RPBE//rev-vdW-DF2 gives cyclo[CCH2CH2CH(O)CHCH2CH2CH]* + O* → cyclo[CCH(O)CH2CH2CCHCH2CH2]* + OH* on Ru(0001) a transition-state energy relative to the separately adsorbed reactants of 1.45 eV.
r²SCAN+rVV10//rev-vdW-DF2 predicts that the reaction Rh(cod)* + O* → Rh* + cyclo[CH(O)CH2CH2CHCHCH2CH2CH]* on Rh(111) (cod: 1,5-cyclooctadiene) (remark: the same calculation in rev-vdW-DF2 missed its lab check; a much lower path may exist; only an estimate, as no saddle converged; the slab's lower magnetic state isn't used) has a transition-state energy relative to the separately adsorbed reactants of 2.51 eV.
optB88-vdW//rev-vdW-DF2 gives Al(CH3)2* + MoO2F2* → Al(CH3)2F* + MoO2F* on Mo(110) (remark: the same calculation in rev-vdW-DF2 missed its lab check; only an estimate, as no saddle converged) a transition-state energy relative to the separately adsorbed reactants of 0.39 eV.
r²SCAN+rVV10//rev-vdW-DF2 predicts that cyclo[CCCH2CH2CCH(O)CH2CH2]* + O* → cyclo[CCCH2CH2CH(O)CCHCH2]* + OH* on Ir(211) (remark: the same calculation in rev-vdW-DF2 missed its lab check) has a transition-state energy relative to the separately adsorbed reactants of 1.77 eV.
RPBE//rev-vdW-DF2 predicts that the reaction AlCl3* + NiCl2* → AlCl4* + NiCl* on the Al/Ni-terminated NiAl(110) surface (remark: only an estimate, as no saddle converged; further bonds break past the saddle) has a transition-state energy relative to the separately adsorbed reactants of 0.70 eV.
rev-vdW-DF2 gives *MoO(OH) + *H → *MoO + *H2O over Mo/N-terminated β-phase Mo2N(001) (remark: this method missed its lab check; the program warned about an electronic state; the saddle is only one stage's, and another may be higher; DFT didn't follow the whole path) a transition-state energy relative to the separately adsorbed reactants of 2.28 eV.
optB88-vdW//rev-vdW-DF2 predicts that Al(CH3)2ClF* + TiF3* -> Ti(CH3)F3* + Al(CH3)ClF* on γ-TiAl(110) with Al termination (remark: the same calculation in rev-vdW-DF2 missed its lab check; the saddle is only one stage's, and another may be higher; the barrier may be too low, as DFT didn't follow the whole path; DFT didn't follow the whole path) has a transition-state energy relative to the separately adsorbed reactants of 0.62 eV.
r²SCAN+rVV10//rev-vdW-DF2 predicts that the surface step H2O* + F* → HF* + OH* on the (110) face of tungsten (remark: the same calculation in rev-vdW-DF2 missed its lab check; a lower minimum lies just before the saddle) has a transition-state energy relative to the separately adsorbed reactants of 0.46 eV.